With r²SCAN+rVV10, we obtain for N2 on chlorinated monoclinic HfO2(-111) with 2.3 terminal and 6.9 bridging Cl per nm² (coverage 0.76 per nm², intact) (remark: not checked against measurements) an adsorption energy E_ads (negative = exothermic) of -0.12 eV. With r²SCAN+rVV10, we obtain for monoclinic (P21/c) ZrO2 with Ba on 6.25% of the cation sites and Mo on 6.25% of the cation sites (stress-free, one quasi-random Zr28Ba2Mo2O64 cell) (remark: the monoclinic phase is strongly distorted) an εr^S (static, mean) of 24.6, a lowest principal low-frequency permittivity at constant strain, electronic plus ionic of 19.0, an intermediate principal static dielectric constant at constant strain of 26.7 and a highest principal component of the static clamped-strain permittivity of 28.2. With r²SCAN on HSE06 geometries, we obtain for a Ge vacancy defect in rutile germanium dioxide (P4_2/mnm) (charge -1, spin 1/2, about Cs symmetry) (remark: the state is in doubt) a net unpaired spin on all germanium atoms combined of 0.00 electrons and a net unpaired spin on all oxygen atoms combined of 1.00 electrons. With CCSD(T)//ωB97X-D3(BJ), we obtain for gaseous BH2(OEt) (name: ethoxyborane) (remark: not checked against measurements) a vertical ionization energy of 11.38 eV and an adiabatic ionisation energy of 10.33 eV. Calculations on an O atom (bonded to 3 In and 1 Zn; 3.39 Å from the defect) at interstitial H (charge -1; as a hydroxyl; nearest metals In at 2.6 Å, In at 2.6 Å, Zn at 2.7 Å, In at 2.7 Å and In at 2.9 Å) in amorphous In-Zn oxide (In:Zn = 1:1) with HSE06 on r²SCAN geometries (remark: such values missed their lab check; a learned potential made the glass; it may ionize in a larger cell; metals trap two of the electrons, and in HSE06 such forms are almost never as stable as charge +1) yield a ¹⁷O C_Q of 2.34 MHz. Calculations on MoPt2-type VNi2 with PBEsol + Boltzmann transport (remark: the same calculation in r2SCAN missed its lab check) yield a ρph along the a axis at 373 K of 11.7 micro-ohm cm, an electron-phonon resistivity at 373 K along [010] of 16.0 micro-ohm cm, a phonon-limited electrical resistivity along c at 373 K of 49.5 micro-ohm cm and an average electrical resistivity over crystal directions at 373 K, phonon scattering only of 17.9 micro-ohm cm. With HSE06 ΔSCF on r²SCAN geometries, we obtain for an In atom (with a share of the trapped electrons; neighbours O at 2.12, 2.32, 2.37, 2.42 and 2.51 Å; nearest metal In at 2.93 Å; 1.87 Å from the defect) at an O vacancy holding one H (charge -1; as H on metal; the missing O was bonded to 3 In; nearest metals In at 1.7 Å, In at 1.9 Å, In at 2.4 Å, Ga at 3.4 Å and In at 3.4 Å) in non-crystalline In-Ga oxide of metal composition In:Ga = 1:1 (remark: not checked against measurements; a learned potential made the glass; metals trap two of the electrons, and in HSE06 such forms are almost never as stable as charge +1; without the cell's charged background, about 0.2 eV higher per unit of positive charge) an indium 3d core-level binding energy minus its mean value in the film without defects of -0.24 eV. Calculations on an O atom (in C4CrO4; bonded to C, and to Ru of the surface; O-C 1.21 Å, O-surface Ru 2.24 Å) of reacted Cr(CO)6 (split into C4CrO4 (on Ru) and 2 × CO (on Ru)) on bare (0001)-oriented ruthenium surface (coverage 0.99 per nm²) with PBEsol ΔSCF on r²SCAN+rVV10 geometries (remark: not checked against measurements; other products may be lower) yield a ΔBE(O 1s) vs. O bonded to C in Cr(CO)6(g) (adsorbate-free surface work function Φ added) of -3.26 eV. Calculations on a Zn atom (bonded to 4 O; 2.95 Å from the defect) at an O vacancy holding one H (charge +1; as H on metal; the missing O was bonded to 2 In, 1 Ga and 1 Zn; nearest metals In at 2.1 Å, Zn at 2.2 Å, In at 2.2 Å, Ga at 2.5 Å and Zn at 3.0 Å) in amorphous In-Ga-Zn-O (In:Ga:Zn = 2:1:1) with DFT (r2SCAN) (remark: not checked against measurements; a learned potential made the glass; without the cell's charged background, about 0.2 eV higher per unit of positive charge; with the core hole its sign may differ) yield a ΔEB(Zn 1s, initial state) with respect to the pristine-film Zn average of 0.43 eV and an initial-state contribution to the Zn 1s binding energy shift, referenced to the same atom with no defect present of 0.04 eV. Calculations on a surface Zn atom (bonded to 4 O; 1.2 Å below the adsorbate-free surface's top heavy atom; one of 3 alike) beside the adsorbed product of the step O-H* + GaEt3 → O-GaEt2* + C2H6 on hydroxylated wurtzite ZnO(0001) surface with 5.6 OH per nm² in bridge sites (coverage 0.92 per nm²) with r²SCAN ΔSCF on r²SCAN+rVV10 geometries (remark: its lab check passed, but had no case like this; the slab has an unscreened polarization field; the product may have lower forms) yield a final-state contribution to the Zn 2p3/2 core-level shift relative to the substrate peak of 0.21 eV. Calculations on monoclinic (P21/c) ZrO2 with N on 3.12% of the anion sites and compensating vacancies on 1.56% of the O sites (stress-free, Zr32O61N2 cell) with HSE06 on r²SCAN+rVV10 geometries (remark: not checked against measurements) yield an E_HOMO − E_HOMO(polar Pca2_1 phase), anion-aligned of -0.09 eV and a conduction-band-minimum shift from the polar Pca21 phase's value, anion-aligned of 0.09 eV. With PBEsol + Landauer transport, we obtain for the fcc rhodium (111) junction containing 3.6 oxygen atoms per square nanometre at the interface (listed from the bottom up, close-packed rows parallel, the two leads aligned) (remark: the same calculation in r2SCAN missed its lab check on sharp joins of pure metals; an idealized interface; its magnetic state is unsure) a resistance–area product (RA) of 0.180 fΩ m², a R̄ of 28.1 % and an area-normalized Landauer conductance of 1.558 ×10¹⁵ S/m². Calculations on a stack of La-doped HfO2/SiO2 on Si(001) (interface 3, the second interface of SiO2 with HfO2) with HISS (remark: one small model of the interface; the same calculation in HSE06 missed its lab check) yield a VBM of a-SiO2 referenced to the VBM of a-HfO2 of -1.07 eV and an electron barrier height from the amorphous SiO2 CBM to the amorphous HfO2 CBM of -1.11 eV. With ωB97M-V/C-PCM//B3LYP-D4 with no outer waters, we obtain for the half-reaction [TeO(OH)5]⁻(aq) + 2 H⁺(aq) + 2 e⁻ → [TeO2(OH)]⁻(aq) + 3 H2O (remark: the same calculation in ωB97M-V/SMD missed its lab check) a standard potential E° vs. SHE of 0.91 V. With rev-vdW-DF2//r²SCAN+rVV10, we obtain for the etch step (*Si)GeCl3 + HCl(g) → *SiH + GeCl4(g) (HCl breaking the last Ge-Si back bond) on H-terminated Si(111) (one H per surface Si atom) (1.15 nm² cell) (remark: not checked against measurements) an adsorption energy E_ads before reaction (negative = exothermic) of -0.24 eV, a relative energy of the separated products (separated reactants = 0) of 0.31 eV, an energy of the adsorbed products relative to the separated reactants of -0.01 eV and a desorption energy E_des of the volatile product of 0.31 eV. Calculations on an O atom (bonded to 1 In, 1 Ga and 1 Zn; 3.84 Å from the defect) at interstitial H (charge -1; as a hydroxyl; nearest metals In at 2.5 Å, In at 2.7 Å, Ga at 2.9 Å, In at 3.0 Å and Ga at 3.0 Å) in low-density a-InGaZnO4 model with ρ = 5.53 g·cm⁻³ with HSE06 on r²SCAN geometries (remark: such values missed their lab check; a learned potential made the glass; it may ionize in a larger cell; metals trap two of the electrons, and in HSE06 such forms are almost never as stable as charge +1) yield a ¹⁷O C_Q of 5.24 MHz.